Calculated properties

| compound | symmetry | theory | remark | enthalpy of formation [eV atom⁻¹] | observed |
|---|---|---|---|---|---|
| Mn2AlSi | I4mm | DFT-HSE06 | - | 0.70 | - |
| Eu3Mg2Cu2P4 | P-3m1 | DFT-HSE06 | - | -1.03 | - |
| Li2PbGeSe3S | Cm | MS0 | - | -0.80 | - |
| Hg3CdSe2Te2 | R3m | DFT-r2SCAN | - | -0.33 | - |
| Mg4IrCu | I422 | LAK | doubtful: it includes the strain energy of another functional's geometry | -0.29 | - |
| AgNO3 | R-3c | MACE-MPA-0+D3(BJ) (machine-learned potential) | - | -0.45 | AgNO3 (orthorhombic, Pbca): formation enthalpy -123 kJ/mol (293 K) |
| CaAg2O4 | I41/a | DFT (LDA) | doubtful: it includes the strain energy of another functional's geometry | -1.29 | - |
| YTlGeCl6 | P312 | SevenNet-l3i5 (machine-learned potential) | - | -1.56 | - |
| ScNiGa | P63/mmc | TPSS | doubtful: it includes the strain energy of another functional's geometry | -0.64 | - |
| CdInGaTe2S2 | P1 | DFT-r2SCAN | - | -0.64 | - |
| Mg3Cu3In | R-3m | DFT-PBEsol | - | -0.01 | - |
| Mg2PbSiAs4 | I-4 | PET-OMat-S (machine-learned potential) | - | -0.22 | - |
| ordered InAs0.4Sb0.6 | R3m | DFT-r2SCAN | - | -0.28 | - |
| IrRhAl2 | Cmme | DFT-PBEsol | - | -0.71 | - |
| CaY3Pt4Cd2 | C2 | DFT-r2SCAN | - | -1.03 | - |
| Sr3Ca5Ru2N8 | P1 | DFT-HSE06 | - | -0.50 | - |
| YAsO3 | R3m | DFT-HSE06 | - | -2.55 | - |
| Sc2Zr2Cu | I4/mmm | rev-vdW-DF2 | - | -0.10 | - |
| Rh2CuAl | Fm-3m | RPA@PBEsol | doubtful: it includes the strain energy of another functional's geometry | -0.53 | - |
| SnTi2Te6 | P-31m | DFT (LDA) | - | -0.47 | - |
| TiW3CN3 | Amm2 | DFT-r2SCAN | - | -0.67 | - |
| GaAl2BAs4 | Pmm2 | PET-OMat-S (machine-learned potential) | - | -0.22 | - |
| Sc4SnC2Sb | P-6m2 | DFT-HSE06 | doubtful: it includes the strain energy of another functional's geometry | -0.86 | - |
| HfPtZn2 | F-43m | DFT-PBEsol | - | -0.58 | - |
| Au2As | Fm-3m | MACE-MPA-0 (machine-learned potential) | - | 0.16 | - |
| RhIn2 | Fm-3m | DFT (LDA) | doubtful: it includes the strain energy of another functional's geometry | -0.31 | - |
| SnNbAsO6 | P312 | DFT-HSE06 | - | -1.71 | - |
| MgTiAu4 | Cmmm | r²SCAN+SOC | - | -0.54 | - |
| LiInS2 | I41/amd | DFT (LDA) | doubtful: it includes the strain energy of another functional's geometry | -0.98 | - |
| Nb2Fe3Co | R-3m | AM05 | doubtful: it includes the strain energy of another functional's geometry | -0.20 | - |
| Ir2NiCuAl4 | Cmmm | DFT-r2SCAN | - | -0.74 | - |
| CdIn2SiP4 | I-42m | PET-OMAD-S (machine-learned potential) | - | -0.20 | - |